First-principles data

initially clean amorphous Al2O3 with 9.9 O atoms per nm² replaced by S, cell area 1.11 nm² / r²SCAN+rVV10 (remark: a rebuilt layer, which a real surface needn't reach; one patch of a glass that a learned potential made; the slab may be too thin) / number of broken back bonds in the cell 7
atom of copper in place of silicon at the coincidence boundary between Si-terminated (111) CoSi2 and N-terminated (0001) TaN of the WC structure type, 0.86 nm² of interface per solute atom, surface cell ratio 7:12, relative rotation 10.9°, residual TaN strain -2.2% / -2.2% / PBEsol (remark: not checked against measurements; an idealized interface, with no sites tried inside the TaN; a lower structure may exist; the clean interface may be only metastable) / segregation energy from a substitutional site in bulk CoSi2 (negative if bound) (most stable site) -0.98 eV
surface-chlorinated monoclinic HfO2(-111) (Cl coverage: 9.2 atoms/nm²), reaction Hf(dmae)3* + Cl* → Hf vacancy + HfCl(dmae)3(g) (dmae = 2-dimethylaminoethoxide) at a top Hf atom (originally bonded to 4 O and 3 Cl), cell area 1.31 nm² / RPBE//r²SCAN+rVV10 (remark: not checked against measurements; includes the strain of a crowded layer; may include a rearrangement of the surface) / desorption energy of the etch product -0.31 eV
Sc(MeCp)3 adsorbed on Al/Sc-terminated Al3Sc(111) precovered with 15.3 Al per nm², A = 2.03 nm² / r²SCAN+rVV10//rev-vdW-DF2 (remark: the same calculation in rev-vdW-DF2 missed its lab check on clean surfaces; the surface itself rearranges) / adsorption energy (negative if bound) -1.28 eV / change in adsorption energy from the clean surface (positive if weaker) 0.36 eV
a-HfO2 on a-In3GaZn2O8, Zn atom (bonded to 3 O at 1.89 to 2.01 Å and 1 N at 1.96 Å; bonded to the added N; 1.4 Å into the amorphous In3GaZn2O8 from the interface) at an O vacancy with added NH (charge 0; 0.1 Å into the amorphous In3GaZn2O8 from the interface) in a stack / HSE06 (remark: one small model of the interface; a lower structure may be missing) / intrinsic-atomic-orbital (IAO) charge of Zn (ground state) 1.50 e
ordered Ga0.875Al0.125As in F-43m, point defect Na_i, ordered alloy, elemental reference states for all atomic chemical potentials / r²SCAN with HSE06 band edges (remark: a lower state may be missing; not checked against measurements) / formation energy with Fermi level in mid gap 0.60 eV / most stable charge with Fermi level in mid gap 1 e
tantalum carbide (TaC) in Fm-3m, unsupported Ø 0.43 nm nanowire with [111] axial orientation, made, 10 atoms per unit cell, composition Ta5C5 / PBEsol on rescaled r²SCAN geometries (remark: partly reconstructed from the ideal cut; run without spin, though it may be magnetic) / density of states at the Fermi level 0.312 states/(eV atom)
amorphous In-Ga-Zn-O (In:Ga:Zn = 1:3:2), O atom (neighbours Ga at 2.01 Å (which has 5 O), Zn at 2.04 Å (4 O), In at 2.20 Å (4 O), In at 2.20 Å (5 O); 3.93 Å from the defect) at an O vacancy holding one H (charge 0; as H on metal; the missing O was bonded to 1 In and 2 Ga; nearest metals Ga at 1.8 Å, Ga at 2.0 Å, In at 2.4 Å, Zn at 3.3 Å and In at 3.6 Å) / r²SCAN (remark: a learned potential made the glass; this form is never the stable one in HSE06) / net s spin on the atom (in its PAW sphere) 0.014 electrons / net p spin on the atom (in its PAW sphere) 0.099 electrons
initial complex formed between MoO2Br2 and CH3CH2OH in the gas phase before protolytic cleavage to MoO2(CH3CH2O)Br and HBr, singlet state / ωB97X-D3(BJ) / entropy at 298 K and 1 bar relative to the separated reactants -160.7 J/(mol K) / total Hirshfeld charge on the first reactant's atoms -0.15 e
clean InAs(001) β2(2×4), reaction AsH2C(CH3)3(g) → AsHC(CH3)3* + H* (dissociative adsorption) at the two atoms of one dimer (bare As and bare As), topmost dimer, cell area 2.96 nm² / HSE06-D3(BJ)//r²SCAN+rVV10 (remark: not checked against measurements) / reaction energy (from the separated reactants to the product) -0.58 eV / reaction energy (from the separated reactants to the product, at the best site found) -1.26 eV
Ge(100)-(2×1), with one F on each dimer atom, etch step (*Ge)2GeF2 + HCl(g) → (*Ge)GeClF2 + *GeH (HCl breaking the Ge-Ge back bond; once the site has reacted with 1 F2), 1.28 nm² cell / transition-state theory on rev-vdW-DF2//r²SCAN+rVV10 (remark: r2SCAN+rVV10 missed its lab check on barriers) / log10 of the rate of crossing the barrier in s⁻¹ (from the gas at 1 Torr, per free site, 25 °C) -16.9 / log10 of the rate of crossing the barrier in s⁻¹ (from the gas at 1 Torr, per free site, 250 °C) -8.5 / log10 of the rate of crossing the barrier in s⁻¹ (from the gas at 1 Torr, per free site, 600 °C) -4.0 / log10 of the rate constant of crossing the barrier in s⁻¹ (from the adsorbed state, 25 °C) -10.5 / log10 of the rate constant of crossing the barrier in s⁻¹ (from the adsorbed state, 250 °C) -0.6
amorphous InZnO_x (In/Zn = 2/1), In atom (bonded to 6 O; 3.88 Å from the defect) at interstitial H (charge -1; as H on metal; nearest metals Zn at 1.6 Å, Zn at 1.7 Å, In at 2.9 Å, In at 3.3 Å and Zn at 3.6 Å) / r²SCAN (remark: not checked against measurements; a learned potential made the glass; usually not the lowest form at this charge; includes a lasting rearrangement of the glass; without the cell's charged background, about 0.2 eV higher per unit of positive charge; with the core hole its sign may differ) / initial-state In 1s binding-energy shift (relative to its element's mean in the defect-free film) -0.31 eV / initial-state In 1s binding-energy shift (relative to the same atom without the defect) 0.04 eV
amorphous GaZnO_x (Ga/Zn = 1/5), O atom (bonded to 1 Ga and 2 Zn at 1.80 to 1.98 Å), melt-quench model no. 3, without defects / HSE06 on r²SCAN geometries (remark: such values missed their lab check; a learned potential made the glass) / quadrupole coupling C_Q of ¹⁷O 5.04 MHz
gas-phase dissociative electron attachment e⁻ + Cr(CO)5(CNMe) → Cr(CO)4(CNMe)⁻ + CO, CNMe: methyl isocyanide / ωB97M-V//ωB97X-D3(BJ) (remark: not checked against measurements; the double hybrid and the other functionals disagree) / thermochemical threshold energy at 0 K 0.27 eV
product complex of the gas-phase oxygen transfer MoBr4 + N2O → MoOBr4 + N2, multiplicity = 3 / r²SCAN-D4//ωB97X-D3(BJ) (remark: not checked against measurements) / enthalpy at 298 K relative to the separated reactants -194.9 kJ/mol
Ru-doped Σ3 (112)[1-10] symmetric tilt grain boundary in bcc W, replacing the least crowded tungsten atom, one solute atom for every 0.74 nm² / r²SCAN (remark: this method missed its lab check) / segregation energy from a substitutional site in bulk W (negative if bound) -0.53 eV